* monoclinic HfO2 (P21/c), Ca on Hf's site next to W on Hf's site, charge -1, spin 1/2, about C1 symmetry: PBEsol on HSE06 geometries total spin-up minus spin-down population of the Ca atoms 0.00 electrons, total spin-up minus spin-down population of the Hf atoms 0.06 electrons, total spin-up minus spin-down population of the O atoms 0.27 electrons, total spin-up minus spin-down population of the W atoms 0.67 electrons